{"formula": "K₃LiHf₂S₆", "sg": "#12", "xc": "r2SCAN meta-GGA", "cohesive energy including spin-orbit coupling [eV atom⁻¹]": 4.56}
{"formula": "Ba₂LaYS₄", "sg": "#10", "xc": "r2SCAN+rVV10", "L* (CIELAB colour)": 31, "CIELAB a* (+ red, − green)": 17, "b* (CIELAB color)": 1, "colour coordinate C* (CIELAB)": 17}
{"formula": "Ca₃Pd₃Cu", "sg": "#63", "xc": "r2SCAN meta-GGA", "elastic constant C44 [GPa]": 31.1, "elastic constant C55 [GPa]": 27.1, "elastic constant C66 [GPa]": 25.0}
{"formula": "Pb₂V₂O₇", "sg": "#14", "xc": "r2SCAN+SOC", "r2SCAN+SOC band gap [eV]": 3.07}
{"formula": "Y3Rh7Ge4", "sg": "C2/m", "xc": "r2SCAN meta-GGA", "interband contribution to ε2 at 3 eV": 12, "interband contribution to ε2 at 5 eV": 7.0}
{"formula": "Ba₂Zn₃In₄Al", "sg": "#115", "xc": "r2SCAN meta-GGA", "electric field gradient Vzz at Ba [×10²¹ V/m²]": 3.82, "asymmetry parameter of the electric field gradient at Ba": 0.40, "magnitude of e²qQ/h at the Ba site [MHz]": 21.8, "maximum barium nuclear quadrupole resonance (NQR) frequency [MHz]": 11.2, "electric field gradient Vzz at Al [×10²¹ V/m²]": -1.70, "asymmetry parameter of the electric field gradient at Al": 0.00}
{"formula": "Al₄VO₇", "sg": "#63", "xc": "r2SCAN+U", "elastic constant C11 [GPa]": 256, "elastic constant C12 [GPa]": 105, "elastic constant C13 [GPa]": 109, "elastic constant C22 [GPa]": 153, "elastic constant C23 [GPa]": 71.8, "elastic constant C33 [GPa]": 265}
{"formula": "BaPaTaO₆", "sg": "#163", "xc": "HSE06 hybrid DFT", "theoretical min. direct gap [eV]": 5.40, "theoretical band gap including spin-orbit coupling [eV]": 5.03, "theoretical lowest direct bandgap including spin-orbit interaction [eV]": 5.06}